First-principles data

Crystal; Symmetry; System; Theory; Result
KBiMnBr6; P-31c; -; r²SCAN+U+rVV10; separation of the two highest valence bands in the VBM spin channel 0.00 eV
tetragonal NiCu₄Au₂; I4/mmm, #139; -; DFT (r2SCAN); ρλ along the worst axis 10.7 ×10⁻¹⁶ Ω m²
monoclinic AuScS₂; P2/c, #13; -; hybrid DFT (HSE06); computed band-gap energy 1.86 eV
Li4Sm3TbTe8; R-3m; -; r²SCAN+rVV10; "effective hole mass parallel to the ab plane 1.4 mₑ; hole effective mass along the c axis 0.24 mₑ"
trigonal LaIrBr; P3̄m1, #164; 193Ir Mössbauer spectrum; r²SCAN+rVV10; isomer shift at Ir nuclei with respect to a metallic Ir absorber 2.30 mm/s
rhombohedral In₁₂Ga₇Sn; R3̄, #148; -; DFT (r2SCAN); "bare plasma frequency ωpl 6.03 eV; root mean square (RMS) electron velocity on the Fermi surface 8.75 ×10⁵ m/s; ρ0 × λ 12.7 ×10⁻¹⁶ Ω m²; lowest Drude plasma frequency 5.96 eV; maximum plasma frequency 6.15 eV; electrical resistivity times electron mean free path (ρ·λ) for transport along the best axis 12.4 ×10⁻¹⁶ Ω m²"
orthorhombic La₂Mg₄NiPt; Amm2, #38; -; DFT (r2SCAN); "5d orbital population per Pt atom (occupied states) 9.2; platinum 5d band centre (filled states only, Fermi level at zero) -3.52 eV"
orthorhombic YZr₅In₆; Immm, #71; -; DFT (r2SCAN); "ρλ along the worst axis 18.7 ×10⁻¹⁶ Ω m²; charge-current spin polarization Pj 20 %"
monoclinic C₆H₁₄N₄O₆; P2₁/c, #14; -; hybrid DFT (HSE06); "computed Eg (direct) 4.71 eV; computed band-gap energy (incl. SOC) 4.71 eV"
orthorhombic La₆Zn₅In; Cmmm, #65; -; DFT (r2SCAN); formation energy -0.37 eV/atom
orthorhombic Ca₃Ir; Pnma, #62; -; DFT (r2SCAN); "reflectivity (450 nm) 49 %; reflectivity (550 nm) 48 %; reflectivity (633 nm) 52 %; reflectivity (650 nm) 52 %"
Co2Be; I4/mmm; -; hybrid DFT (HSE06); computed band-gap energy 0.00 eV
monoclinic Cu₂Au₄Al₃; C2/c, #15; -; DFT (r2SCAN); "nearest-neighbour Cu–Cu distance 2.50 Å; minimum gold–aluminum bond distance d_min 2.56 Å; minimum copper–gold bond distance d_min 2.64 Å"
triclinic C₇H₉LiO₉S; P1̄, #2; -; r²SCAN+rVV10; "mean Bader effective charge QB of Li 0.91 e; mean Bader effective charge QB of H 0.52 e; mean Bader effective charge QB of C 0.39 e; mean Bader effective charge QB of O -1.30 e; mean Bader effective charge QB of S 3.41 e"
rhombohedral Yb₃Pt₄; R3̄, #148; -; DFT (r2SCAN); Yb-site μ_spin magnitude (incl. SOC) 0.36 μB
BaSrAl; Cmcm; -; DFT (r2SCAN); "bare plasma frequency ωpl 1.86 eV; root mean square (RMS) electron velocity on the Fermi surface 2.53 ×10⁵ m/s; ρ0 × λ 40.8 ×10⁻¹⁶ Ω m²; lowest Drude plasma frequency 1.25 eV; maximum plasma frequency 2.48 eV; electrical resistivity times electron mean free path (ρ·λ) for transport along the best axis 24.6 ×10⁻¹⁶ Ω m²"